Compound & Case & Functional & Remark & Shift of the vacuum level from the unmodified surface, relative to the potential deep in the slab [eV] \\
\hline
bare GaN(10$\bar{1}$0) following chlorine adsorption, 4.1 × 10¹⁴ cm⁻² Cl added & 0.99 nm² surface cell & r2SCAN+rVV10 & - & 0.92 \\
rearranged bare monoclinic ZrO$_2$(001) after adsorption of 8.4 HBr/nm² & 1.07 nm² surface cell & rev-vdW-DF2//r2SCAN+rVV10 & a rebuilt layer, which a real surface needn't reach & 0.40 \\